Simulation summary

Task: estimate the r2SCAN meta-GGA result for Ba12CaAu6 (Im-3).
Answer: minimum Au–Au interatomic distance 2.96 angstrom, first-neighbor distance r(Ba–Au) 3.24 angstrom and first-neighbor distance r(Ba–Ca) 4.40 angstrom

Task: estimate the r2SCAN meta-GGA result for CaCrFeC2 (I-4m2).
Answer: first-neighbor distance r(Cr–C) 1.95 angstrom, first-neighbor distance r(Fe–C) 1.95 angstrom and first-neighbor distance r(Ca–C) 2.99 angstrom

Q: What does r2SCAN meta-GGA give for Pa2O4Se (R-3m)?
A: The first-neighbor distance r(Pa–O) is 2.20 angstrom and the first-neighbor distance r(O–Se) is 3.09 angstrom.

Q: What does r2SCAN meta-GGA give for Rh4GeSb3 (Pm)?
A: The first-neighbor distance r(Rh–Ge) is 2.45 angstrom and the first-neighbor distance r(Rh–Sb) is 2.56 angstrom.

Task: estimate the r2SCAN+rVV10 result for BaAu2Te2 (Pnma).
Answer: first-neighbor distance r(Au–Te) 2.69 angstrom and first-neighbor distance r(Ba–Au) 3.50 angstrom

Task: estimate the r2SCAN meta-GGA result for Li3Pu2TiS6 (C2/m).
Answer: first-neighbor distance r(Li–S) 2.55 angstrom, first-neighbor distance r(Ti–S) 2.55 angstrom and first-neighbor distance r(Pu–S) 2.76 angstrom

Q: What does r2SCAN+rVV10 give for C16H12Cl2HgN4O2 (P-1)?
A: The first-neighbor distance r(N–H) is 1.04 angstrom, the first-neighbor distance r(C–H) is 1.08 angstrom, the first-neighbor distance r(C–O) is 1.25 angstrom, the first-neighbor distance r(C–N) is 1.30 angstrom and the first-neighbor distance r(Hg–Cl) is 2.37 angstrom.

Task: estimate the r2SCAN+rVV10 result for KTlTaBr6 (P-31c).
Answer: first-neighbor distance r(Ta–Br) 2.57 angstrom, first-neighbor distance r(K–Br) 3.25 angstrom and first-neighbor distance r(Tl–Br) 3.26 angstrom

Q: What does r2SCAN meta-GGA give for Hf4AlGe (I422)?
A: The first-neighbor distance r(Al–Ge) is 2.63 angstrom and the first-neighbor distance r(Hf–Al) is 2.86 angstrom.

Q: What does r2SCAN+rVV10 give for MgSiF6·6H2O (P21/c)?
A: The first-neighbor distance r(H–O) is 0.97 angstrom, the first-neighbor distance r(Si–F) is 1.69 angstrom and the first-neighbor distance r(Mg–O) is 2.04 angstrom.

Task: estimate the r2SCAN+U result for V2O3(OH)3 (P-1).
Answer: first-neighbor distance r(O–H) 0.97 angstrom and first-neighbor distance r(V–O) 1.63 angstrom

Task: estimate the r2SCAN meta-GGA result for TiPd4Sn (C2/m).
Answer: first-neighbor distance r(Ti–Pd) 2.72 angstrom and first-neighbor distance r(Pd–Sn) 2.78 angstrom

Task: estimate the r2SCAN+rVV10 result for LiSn2SbTe4 (P2/m).
Answer: first-neighbor distance r(Li–Te) 2.99 angstrom, first-neighbor distance r(Sb–Te) 3.06 angstrom and first-neighbor distance r(Sn–Te) 3.10 angstrom

Task: estimate the r2SCAN meta-GGA result for Ni7InSb2 (I4/mmm).
Answer: first-neighbor distance r(Ni–Sb) 2.52 angstrom, first-neighbor distance r(Ni–In) 2.61 angstrom and minimum Ni–Ni interatomic distance 2.61 angstrom

Task: estimate the r2SCAN meta-GGA result for LiIrGe (P4/nmm).
Answer: first-neighbor distance r(Ir–Ge) 2.47 angstrom and first-neighbor distance r(Li–Ge) 2.75 angstrom

Q: What does r2SCAN meta-GGA give for La6RuRh (R-3)?
A: The first-neighbor distance r(La–Ru) is 2.83 angstrom and the first-neighbor distance r(La–Rh) is 2.87 angstrom.

Task: estimate the r2SCAN meta-GGA result for BiVO4 (Pnna).
Answer: first-neighbor distance r(V–O) 1.67 angstrom and first-neighbor distance r(Bi–O) 2.15 angstrom

Task: estimate the r2SCAN meta-GGA result for Ce2GeNbN5 (Cmc21).
Answer: first-neighbor distance r(Ge–N) 1.86 angstrom, first-neighbor distance r(Nb–N) 1.96 angstrom and first-neighbor distance r(Ce–N) 2.39 angstrom

Task: estimate the r2SCAN meta-GGA result for Hf3Fe2Ag (P4/mmm).
Answer: first-neighbor distance r(Hf–Fe) 2.68 angstrom and first-neighbor distance r(Hf–Ag) 3.00 angstrom

Q: What does r2SCAN meta-GGA give for Cs3SmF6 (C2/m)?
A: The first-neighbor distance r(Sm–F) is 2.24 angstrom and the first-neighbor distance r(Cs–F) is 2.91 angstrom.

Task: estimate the r2SCAN meta-GGA result for BaCuInP2 (C2/m).
Answer: first-neighbor distance r(Cu–P) 2.42 angstrom, first-neighbor distance r(In–P) 2.56 angstrom and first-neighbor distance r(Ba–P) 3.16 angstrom

Task: estimate the r2SCAN meta-GGA result for Sc3Cu4Ge2Si2 (Immm).
Answer: first-neighbor distance r(Cu–Si) 2.40 angstrom, first-neighbor distance r(Cu–Ge) 2.44 angstrom, first-neighbor distance r(Sc–Ge) 2.79 angstrom and first-neighbor distance r(Sc–Si) 2.85 angstrom

Task: estimate the r2SCAN meta-GGA result for Pd3Au2 (P21/m).
Answer: first-neighbor distance r(Pd–Au) 2.78 angstrom and minimum Pd–Pd interatomic distance 2.78 angstrom

Q: What does r2SCAN+U give for FrMnFeF6 (Imma)?
A: The first-neighbor distance r(Fe–F) is 1.93 angstrom, the first-neighbor distance r(Mn–F) is 2.07 angstrom and the first-neighbor distance r(Fr–F) is 3.14 angstrom.